{"formula": "ZrO2", "sg": "P42/nmc", "xc": "RPBE", "softest optical mode frequency at q = 0 (negative if unstable) [cm-1]": 45.31}
{"formula": "Na₂MoO₄", "sg": "Cmcm", "case": "in the Na₂CrO₄ lattice", "xc": "r2SCAN meta-GGA", "softest optical mode frequency at q = 0 (negative if unstable) [cm-1]": -49.47}
{"formula": "LuGaAl₂O₆", "sg": "R3", "xc": "DFT (PBE)", "softest optical mode frequency at q = 0 (negative if unstable) [cm-1]": 141.9, "relative permittivity εr (electronic contribution, averaged over directions)": 3.914, "n_avg (long-wavelength limit, mean over directions)": 1.978, "birefringence n∥ − n⊥ relative to the optic axis": -0.051}
{"formula": "InGa3SeS3", "sg": "P3m1", "case": "-3% uniaxial strain along [0001]", "xc": "PBE+D3(BJ)", "softest optical mode frequency at q = 0 (negative if unstable) [cm-1]": 26.74}
{"formula": "SrHF", "sg": "F-43m", "case": "biaxial ε∥ = -0.75%, (001) plane", "xc": "DFT (PBEsol)", "softest optical mode frequency at q = 0 (negative if unstable) [cm-1]": 226.8, "relative permittivity εr (electronic contribution, averaged over directions)": 2.835}
{"formula": "Sr₂TiSnO₆", "sg": "Fm-3m", "xc": "rigid-ion Morse (force field)", "softest optical mode frequency at q = 0 (negative if unstable) [cm-1]": 26.46}
{"formula": "AgCuS", "sg": "Cmcm", "case": "biaxial ε∥ = -2.4%, (010) plane", "xc": "DFT (PBE)", "softest optical mode frequency at q = 0 (negative if unstable) [cm-1]": 38.59}
{"formula": "Hf₂ZrMoO₈", "sg": "P2", "xc": "PET-OMat-S (machine-learned potential)", "softest optical mode frequency at q = 0 (negative if unstable) [cm-1]": 107.3}